Simulation summary

formula  system  theory  remark  result
clean, distorted cubic TaN(100) surface  surface Ta atom (bonded to 5 N, and to C of the adsorbate; 0.6 Å below the adsorbate-free surface's top heavy atom; one of 2 alike) beside intact adsorbed acetylacetone (enol), adsorbed at a surface density of 0.65 × 10¹⁴ per cm²  RPBE ΔSCF on r²SCAN+rVV10 geometries  its lab check passed, but had no case like this; the thin slab distorts; the surface is metastable, as it has a lower form; the slab is probably too thin, so it may be 0.4 eV off; its calibration, in a metal, may not carry over; at best metastable, as a reacted form is lower  core-level Ta 4f7/2 binding energy (from the Fermi level, calibrated to one measured line) 23.65 eV
bare Ta(110) surface  surface Ta atom (bonded to 10 Ta, and to O of the adsorbate; level with the adsorbate-free surface's top heavy atom; one of 3 alike) beside reacted acetic acid (split into C2H3O (on Ta) and OH (on Ta)), adsorbed at a surface density of 0.81 × 10¹⁴ per cm²  PBEsol ΔSCF on r²SCAN+rVV10 geometries  other products may be lower  core-level Ta 4f7/2 binding energy (from the Fermi level, calibrated to one measured line) 22.14 eV; core-level Ta 4f7/2 binding-energy shift (relative to the substrate's own line) 0.58 eV